Computed values

We ran DFT (r2SCAN) on Ba3Zn2Ga3 in C2/m and found that its enthalpy of formation is -0.35 eV per atom.
We ran DFT (r2SCAN) on Sr2AgSn6 in #38 and found that its lightness in the CIE L*a*b* color space is 83, its a* value is 1, its b* is 5 and its chroma C* is 6.
We ran DFT (r2SCAN) on La6Ag5Au in #65 and found that its cell volume per atom is 27.6 Å³/atom.
When Sr3La3ScSe8 in R-3m is calculated with r2SCAN+rVV10, the G-modulus is 30.1 GPa, the Young's modulus E is 76.1 GPa, the negative ratio of transverse to axial strain is 0.26, the density ρ is 5.00 g/cc, the bulk modulus under hydrostatic loading is 53.4 GPa and the universal anisotropic index is 1.3.
When YFeNiP2 in #119 is calculated with DFT (r2SCAN), the electric field gradient Vzz at Y is -2.31 ×10²¹ V/m², the EFG asymmetry parameter η at the Y site is 0.00, the electric field gradient Vzz at Fe is 0.45 ×10²¹ V/m², the EFG asymmetry parameter η at the Fe site is 0.00, the electric field gradient Vzz at Ni is -0.67 ×10²¹ V/m² and the EFG asymmetry parameter η at the Ni site is 0.00.
When C10H8N2O7P2Sn3 in #2 is calculated with r2SCAN+rVV10, the stiffness matrix element C44 is 10.6 GPa, the stiffness matrix element C55 is 9.8 GPa, the stiffness matrix element C66 is 11.7 GPa, the stiffness matrix element C14 is 0.6 GPa, the stiffness matrix element C15 is 0.1 GPa and the stiffness matrix element C16 is 0.0 GPa.
When CsTl2NpBr8 in #10 is calculated with hybrid DFT (HSE06), the theoretical VBM–CBM gap is 0.24 eV.
We ran DFT (r2SCAN) on Ti4InBiN2 in #187 and found that its Ti 3d projected DOS at the Fermi level (states/eV per Ti atom) is 0.97, its In 5s projected DOS at the Fermi level (states/eV per In atom) is 0.060, its In 5p projected DOS at the Fermi level (states/eV per In atom) is 0.25, its Bi 6s projected DOS at the Fermi level (states/eV per Bi atom) is 0.018, its Bi 6p projected DOS at the Fermi level (states/eV per Bi atom) is 0.39 and its N 2p projected DOS at the Fermi level (states/eV per N atom) is 0.064.
We ran r2SCAN+U on Mn3TiO6 in #1 and found that its mean Bader basin volume V_Bader of Mn is 9.0 Å3, its mean Bader basin volume V_Bader of Ti is 6.8 Å3 and its mean Bader basin volume V_Bader of O is 12.6 Å3.
When YFe3(BO3)4 in P3121 is calculated with r2SCAN+U, the DOS effective mass md* of the conduction band is 23 m_0, the CB effective density of states at 300 K is 2.7e+21 cm^-3, the separation between the lowest conduction band and the next one of the same spin is 0.00 eV, the mh* is 4.5 m_0, the DOS effective mass m*_DOS (holes) is 4.3 m_0 and the valence band effective density of states Nv at 300 K is 2.2e+20 cm^-3.
We ran r2SCAN+U on Cu6MgOF11 in #1 and found that its mean Bader basin volume V_Bader of Cu is 10.5 Å3, its mean Bader basin volume V_Bader of Mg is 4.4 Å3, its mean Bader basin volume V_Bader of O is 14.4 Å3 and its mean Bader basin volume V_Bader of F is 13.6 Å3.
When Ba2PdCuAl6 in #166 is calculated with DFT (r2SCAN), the lightness in the CIE L*a*b* color space is 80, the a* value is -2, the b* is 0.00 and the chroma C* is 2.